[PBEsol+D3(BJ)] SrBeAsH (space group P3m1, no. 156), (11-20) surface, 9.9 Å thin film (remark: doubtful: it includes the strain energy of another functional's geometry): surface energy = 1.31 J/m2
[HSE06] Ba4Ca5 (space group I4/mmm), neutral Ca vacancy (next to 6 Ba and 6 Ca), 27-atom cell: density of states within about 0.4 eV of the Fermi level = 1.183 states/eV per atom
[HSE06] CsMnVCl6 (space group P312, no. 149), (11-20) surface, 12.6 Å thin film: largest spin moment on one atom = 4.602 μB
[HLE16] ordered Sn1.5SiGe0.5N4 (space group Cm, no. 8): electron effective mass = 0.22 m_e
[vdW-DF-C09] BaBr2 (space group P31m, no. 157), neutral H interstitial defect, Br-rich environment, 27 atoms per supercell (remark: doubtful: it includes the strain energy of another functional's geometry): formation energy = 1.95 eV
[HSE06] In4Ga2AlP7 (space group Cm, no. 8), neutral Al-on-P antisite defect (site 3 of 7), 42-atom supercell: calculated widest gap near the Fermi level = 1.051 eV, calculated gap between filled and empty levels = 0.000 eV, largest spin moment on one atom = 0.266 μB
[MS-PBEl] TiV2, (110) film, about 9 Å thick, with Zr for the outermost Ti: work function = 4.12 eV
[optPBE-vdW] MnCoGe (space group P6_3/mmc, no. 194), Co-site Ru, 1 in every 12 substituted (remark: doubtful: it includes the strain energy of another functional's geometry): substitution energy = 0.30 eV
[BEEF-vdW] HfTa2Nb3C6 (space group P3m1, no. 156): density of states within about 0.4 eV of the Fermi level = 0.329 states/eV per atom
[MACE-MPA-0 (machine-learned potential)] ZrVAg2Ga4 (space group P4mm, no. 99): volume = 17.3 Å³/atom
[PET-OMat-S (machine-learned potential)] Ni2In5Au3Ag2 (space group Imm2, no. 44) (remark: doubtful: the cell and its end members may not have kept one structure): energy of mixing from NiAu4Ag and NiIn4Ag in the P4/mmm structure = -69.29 meV/atom
[r²SCAN+SOC] LaRhPdSbAs (space group P4/nmm, no. 129), neutral Rh vacancy, 30-atom supercell, elemental reference states (remark: doubtful: it includes the strain energy of another functional's geometry): formation energy = 1.47 eV
[PET-OMAD-S (machine-learned potential)] TiMo2SiC4 (space group P3m1, no. 156) (remark: doubtful: it relaxed to a cell whose proportions differ from the given one's by over 8%): formation energy = 0.19 eV/atom
[HSE06+D3(BJ)] ordered Hf0.6Ti0.4S2 (space group C2/m, no. 12), ultrathin sheet, number of layers: 2: electron affinity = 5.40 eV
[SCAN] CsCl-type IrAl: density of states within about 0.4 eV of the Fermi level = 0.310 states/eV per atom
[MS1] CdFe2O4 (space group I4_1/amd, no. 141), neutral O vacancy, 28-atom supercell: net spin moment of the cell = 0.000 μB, largest spin moment on one atom = 4.096 μB